First-principles data

With HSE06 (partly with r2SCAN force constants) + T-matrix and Boltzmann transport, we obtain for hydrogen at an interstitial site (Hᵢ) in GaAs (-1 charge state, 1 × 10²⁰ defects per cm³, excluding phonon scattering by free carriers) (remark: the same calculation in r2SCAN missed its lab check on dopants that give free carriers; the defect's scattering is probably a little low; from a small supercell, whose images affect the defect strongly) a κ_lat at 300 K with defect-induced IFC changes alone (defect mass set to zero) of 25.6 W/mK. Calculations on lead replacing zinc (PbZn) in ZnO (charge 0, atom: O with 3 Zn at 1.96 Å and 1 Pb at 2.35 Å, 2.4 Å from the defect) with r2SCAN ΔSCF (remark: such values missed their lab check) yield a ΔBE(O 1s) vs. defect-free bulk of -0.54 eV, an initial-state component of the oxygen 1s XPS chemical shift, referenced to the defect-free host of -0.25 eV and a final-state relaxation contribution to the O 1s BE shift from the perfect-lattice value of -0.29 eV. With transition-state theory on rev-vdW-DF2//r2SCAN+rVV10, we obtain for the reaction O-[C3H9Si]* + SiH2I2 → O-SiH2I* + [C3H9Si]I at a full inhibitor layer of (dimethylamino)trimethylsilane (bound by SiMe3(NMe2) + H* → SiC3H9* + C2H7N; 0.7 per nm²) on methylated amorphous SiO2 (a model of SiOCH), with 2.8 Si-CH3 and 1.4 OH per nm² (1.45 nm² cell, gas at 10 Pa) (remark: not checked against measurements; one patch of a glass that a learned potential made; the slab may have a lower form; with estimated vibrations) a log₁₀ of the net reaction rate per surface site (s⁻¹) at 250 °C, side reactions ignored of -18.4, a log₁₀ of the net reaction rate per surface site (s⁻¹) at 400 °C, side reactions ignored of -14.6 and a log₁₀ of the net reaction rate per surface site (s⁻¹) at 550 °C, side reactions ignored of -12.1. With harmonic transition-state theory on RPBE//rev-vdW-DF2, we obtain for the reaction Al(Me-amd)Cl* → AlCl* + Me-amd* on Al-terminated θ-CuAl2(001) (Me-amd: N,N'-dimethylacetamidinate) (remark: the saddle has no imaginary mode on a rigid slab) a log₁₀ of the forward rate constant k_f (s⁻¹) at 200 °C of 10.9, a log₁₀ of the forward rate constant k_f (s⁻¹) at 300 °C of 11.5, a log₁₀ of the forward rate constant k_f (s⁻¹) at 400 °C of 11.9 and a log₁₀(k_−1/s⁻¹), reverse step, per site with θ = 1 for each reacting adsorbate, T = 300 °C of 10.4.